When Mg$_{2}$LaP$_{2}$(10-12) surface (space group P-3m1, no. 164) is calculated with PBEsol, the specific surface energy is 0.82 J/m².
We ran r²SCAN+rVV10 on InZnAgTe$_{3}$(310) surface (space group C222$_{1}$, no. 20) and found that its specific surface energy is 0.40 J/m².
When Fe$_{17}$Gd$_{2}$C$_{3}$(21-31) surface (space group R-3m, no. 166) is calculated with r2SCAN, the specific surface energy is 2.30 J/m².
When rhombohedral Ni$_{3}$S$_{2}$(10-11) surface (no spin) is calculated with r2SCAN, the specific surface energy is 0.82 J/m².
When Sm$_{2}$Li$_{2}$Si$_{3}$(112) surface (space group Cmcm, no. 63) is calculated with r2SCAN, the specific surface energy is 1.14 J/m².
When the (310) surface of MgNi2W3O12 (space group P2/c) is calculated with r²SCAN+U, the specific surface energy is 1.01 J/m².
We ran r²SCAN+rVV10 on the (110) surface of La4Te3S (space group Pm-3m) and found that its specific surface energy is 0.76 J/m².
When perovskite MnGdO$_{3}$(121) surface is calculated with r2SCAN, the specific surface energy is 1.24 J/m².
When ZrNiAl-type AlPdTb(21-30) surface is calculated with r2SCAN, the specific surface energy is 1.41 J/m².
We ran r²SCAN+rVV10 on ordered Mg$_{0.2}$Zn$_{0.8}$Se(10-10) surface (space group P3m1, no. 156) and found that its specific surface energy is 0.51 J/m².
When the (310) facet of hemimorphite (Zn$_{4}$Si$_{2}$O$_{7}$(OH)$_{2}$·H$_{2}$O) is calculated with r2SCAN (remark: perhaps lowered by a distortion), the specific surface energy is 0.73 J/m².
We ran r²SCAN+rVV10 on BeHg$_{2}$Te$_{3}$(22-1) surface (space group Cc, no. 9) and found that its specific surface energy is 0.40 J/m².
When FeSc$_{3}$(001) surface (space group Cmcm, no. 63) is calculated with r2SCAN, the specific surface energy is 1.23 J/m².
We ran r2SCAN on In$_{2}$Pt$_{8}$As(001) surface (space group P4/mmm, no. 123) and found that its specific surface energy is 1.20 J/m².
When BeNi$_{3}$Sc$_{2}$(10-17) surface (space group R-3m, no. 166) (no spin) is calculated with r2SCAN, the specific surface energy is 1.86 J/m².
We ran r²SCAN+rVV10 on AsS$_{2}$(12-1) surface (space group P2$_{1}$, no. 4) and found that its specific surface energy is 0.24 J/m².
When SnInTe$_{2}$(10-17) surface (space group R-3m, no. 166) is calculated with r²SCAN+rVV10, the specific surface energy is 0.38 J/m².
We ran r²SCAN+rVV10 on the (310) surface of Ga3AsTe2Se (space group Cm) and found that its specific surface energy is 0.60 J/m².
We ran r2SCAN on the (11-1) surface of Cu2Ga2Te3S (space group C2) and found that its specific surface energy is 0.37 J/m².
When Ga$_{3}$ZnON$_{3}$(1-10) surface (space group P1, no. 1) is calculated with r2SCAN, the specific surface energy is 1.43 J/m².
When Ti$_{4}$ScN$_{5}$(105) surface (space group Immm, no. 71) is calculated with r2SCAN, the specific surface energy is 1.46 J/m².
When Ga$_{2}$TeS$_{2}$(110) surface (space group I4$_{1}$md, no. 109) is calculated with r2SCAN, the specific surface energy is 0.51 J/m².
We ran r2SCAN on Sc$_{3}$SiN(011) surface (space group Cmcm, no. 63) and found that its specific surface energy is 1.47 J/m².
We ran r2SCAN on Ni$_{4}$Sc$_{3}$Y(01-15) surface (space group R-3m, no. 166) (no spin) and found that its specific surface energy is 1.41 J/m².